- IrIn2 (space group Fm-3m, no. 225): SevenNet-0 (machine-learned potential) wavenumber of the lowest-lying optical phonon at the Brillouin zone centre (negative if imaginary) 114.6 cm^-1
- K2AgSbO4 (space group I-4), -2% biaxial strain in the (001) plane: DFT (LDA) V/N 17.0 A^3/atom
- InAl3P3Sb (space group P3m1): DFT-r2SCAN (remark: without LO-TO splitting) maximum zone-center phonon frequency (no LO-TO splitting) 451 cm^-1
- MgZn5CdTe7 (space group Cm, no. 8): DFT-HSE06 V/N 30.5 A^3/atom
- HfScIn (space group P4/nmm, no. 129): PET-OMat-S (machine-learned potential) (remark: without LO-TO splitting) maximum zone-center phonon frequency (no LO-TO splitting) 196 cm^-1
- indium(III) nitride (space group F-43m, no. 216), uniaxial strain ∥ [110]: -1%: DFT (LDA) strain energy per atom 0.771 meV per atom, axial stress under uniaxial loading (tensile positive) -1.517 GPa
- GaO (space group Imm2): MACE-MPA-0 (machine-learned potential) V/N 15.9 A^3/atom
- CuAsTe (space group P-3m1, no. 164): optB86b-vdW E_f 0.05 eV per atom
- fluorite-type iron disilicide: DFT-PBEsol wavenumber of the lowest-lying optical phonon at the Brillouin zone centre (negative if imaginary) 310.7 cm^-1
- Nb3Te2 (space group I4/mmm), +1% biaxial strain in the (001) plane: r2SCAN+rVV10 average DOS within approximately ±0.2 eV of the Fermi level 0.488 states/eV per atom
- ScInAl2N4 (space group R-3m), at 2.5 GPa: DFT-r2SCAN wavenumber of the lowest-lying optical phonon at the Brillouin zone centre (negative if imaginary) 122.6 cm^-1, lattice thermal conductivity κ⊥ (normal to c) at 300 K 14.77 W m⁻¹ K⁻¹
- Ti4InGeC2 (space group P-6m2): PET-MAD-S 1.6 (machine-learned potential) GH 94.13 GPa, Young's modulus E in the Hill approximation 227.2 GPa, single-crystal elastic constant C11 251.8 GPa, single-crystal elastic constant C12 70.70 GPa, single-crystal elastic constant C13 76.10 GPa, single-crystal elastic constant C33 215.4 GPa
- RbKSe (space group Pnma, no. 62): DFT-PBEsol V/N 35.1 A^3/atom
- Mn3Ir (space group Pm-3m, no. 221): DFT-PBEsol V/N 11.4 A^3/atom
- MnLi5 (space group Cmmm, no. 65): DFT (LDA) (remark: not the ground state) net spin moment 0.67 μ_B/atom
- wurtzite gallium(III) nitride (space group P6_3mc, no. 186), sheared by +4.5% between the [1-100] and [11-20] axes: DFT-r2SCAN wavenumber of the lowest-lying optical phonon at the Brillouin zone centre (negative if imaginary) 140.0 cm^-1